Calculated properties

According to PBEsol, trigonal MgLaNi<sub>2</sub>Sb<sub>2</sub> in P-3m1 has an enthalpy of formation of -0.66 eV per atom. At the PBEsol+D3(BJ)-ATM level, monoclinic Hf<sub>3</sub>SnSe<sub>8</sub> in P2 shows an enthalpy of formation of -0.92 eV per atom. According to HSE06, Sr3CaRuN4 in P1 has an enthalpy of formation of -0.43 eV per atom. At the PBEsol level, rhombohedral ZnHfAs<sub>2</sub> in R-3m shows an enthalpy of formation of -0.38 eV per atom. At the r2SCAN level, cubic NaMgSb in F-43m shows an enthalpy of formation of -0.59 eV per atom. At the PBEsol level, monoclinic Zn<sub>7</sub>SeS<sub>5</sub>Te in Cm shows an enthalpy of formation of -0.72 eV per atom. At the MS2 level, RbKPdBr4 in Pmmm (remark: doubtful: it includes the strain energy of another functional's geometry) shows an enthalpy of formation of -1.32 eV per atom. According to PET-OMAD-S (machine-learned potential), rhombohedral Ca<sub>2</sub>AuP in R3m has an enthalpy of formation of -0.85 eV per atom. At the WC level, tetragonal ordered Cd<sub>0.5</sub>Zn<sub>0.5</sub>Au in P4/mmm (remark: doubtful: it relaxed to a cell whose proportions differ from the given one's by over 8%) shows an enthalpy of formation of -0.19 eV per atom. At the TPSS level, RbNaCdSe2 in I-4m2 shows an enthalpy of formation of -0.97 eV per atom. According to LDA, tetragonal Hf<sub>2</sub>SiGeO<sub>8</sub> in I-4m2 has an enthalpy of formation of -3.28 eV per atom. According to TM, Ti4RuPtSi4 in C2/m, No. 12 has an enthalpy of formation of -0.88 eV per atom.